Calculated properties

BaWO₃ [No. 221]; MACE-MPA-0 (machine-learned potential) (remark: without LO-TO splitting); highest zone-center phonon 461 cm-1